Calculated properties

Diethyl sulfide adsorbed on methylated amorphous SiO2 with 2.8 Si-CH3/nm² and 1.4 OH/nm² (model of SiOCH) (supercell area 1.45 nm², p_gas = 10 Pa) was studied in transition-state theory on HSE06-D3(BJ)//r²SCAN+rVV10 (remark: not checked against measurements; one patch of a glass that a learned potential made; the slab may have a lower form), where its log10 of the equilibrium fractional coverage by the intact molecule at 250 °C, ignoring reactions equals -5.4.

Bis(tert-butylimido)bis(dimethylamido)molybdenum adsorbed on a full inhibitor layer of aniline (bound by aniline → C6H6N* + ½ H2; 2.0 per nm²), less one molecule per cell, on clean (110) surface of tungsten (supercell area 1.48 nm², p_gas = 10 Pa) was studied in transition-state theory on rev-vdW-DF2//r²SCAN+rVV10 (remark: not checked against measurements; with estimated vibrations), where its log10 of the equilibrium fractional coverage by the intact molecule at 250 °C, ignoring reactions equals 0.0.

Bis(cyclopentadienyl)dimethylhafnium adsorbed on a full inhibitor layer of trimethoxy(propyl)silane (bound by Si(nPr)(OMe)3 + H* → SiC5H13O2* + CH4O; 2.5 per nm²) on amorphous HfO2 with 6.7 OH per nm² (1.19 nm² cell, gas at 10 Pa) was studied in transition-state theory on optB88-vdW//r²SCAN+rVV10 (remark: not checked against measurements; one patch of a glass that a learned potential made; with estimated vibrations), where its log10 of the equilibrium fractional coverage by the intact molecule at 250 °C, ignoring reactions equals -6.2.

MoCl5 adsorbed on a full inhibitor layer of methanethiol (bound by MeSH → CH3S* + ½ H2; 7.8 per nm²) on bare Mo(110) (1.54 nm² cell, gas at 10 Pa) was studied in transition-state theory on r²SCAN+rVV10 (remark: not checked against measurements; each molecule is taken to wait as the bound ion; the adsorbed precursor is ionized, so this holds only at about one per cell; with estimated vibrations), where its log10 of the equilibrium fractional coverage by the intact molecule at 400 °C, ignoring reactions equals 0.0.

Within transition-state theory on optB88-vdW//r²SCAN+rVV10, tetrakis(dimethylamido)hafnium adsorbed on a full inhibitor layer of methanesulfonic acid (bound by MeSO3H → CH3SO3* + ½ H2; 5.4 per nm²), less one molecule per cell, on clean (111) surface of copper (supercell area 1.48 nm², p_gas = 10 Pa) (remark: not checked against measurements; the inhibitors move aside, over an unknown barrier; the reference layer relaxed to a lower form; with estimated vibrations) is found to have a log10 of the equilibrium fractional coverage by the intact molecule at 250 °C, ignoring reactions of -4.2.

HfI4 adsorbed on a full inhibitor layer of ethanol (bound by EtOH → C2H5O* + ½ H2; 5.7 per nm²), less one molecule per cell, on clean (0001) surface of ruthenium (supercell area 1.57 nm², p_gas = 10 Pa) was studied in transition-state theory on rev-vdW-DF2//r²SCAN+rVV10 (remark: not checked against measurements; it binds more strongly between the inhibitors; with estimated vibrations), where its log10 of the equilibrium fractional coverage by the intact molecule at 250 °C, ignoring reactions equals -10.9.

Within transition-state theory on optB88-vdW//r²SCAN+rVV10, MoOF4 adsorbed on amorphous Si3N4 with 4.3×10¹⁴ cm⁻² NH2 and 4.3×10¹⁴ cm⁻² NH (supercell area 1.16 nm², p_gas = 10 Pa) (remark: not checked against measurements; an electron probably moves on adsorption; one patch of a glass that a learned potential made; the slab has a lower form) is found to have a log10 of the equilibrium fractional coverage by the intact molecule at 250 °C, ignoring reactions of -0.1.

Within transition-state theory on HSE06-D3(BJ)//r²SCAN+rVV10, FC6H4NH2 adsorbed on a-Al2O3 (7.2 OH/nm²) (supercell area 1.11 nm², p_gas = 10 Pa) (remark: not checked against measurements; one patch of a glass that a learned potential made; the slab has a lower form) is found to have a log10 of the equilibrium fractional coverage by the intact molecule at 250 °C, ignoring reactions of -1.0.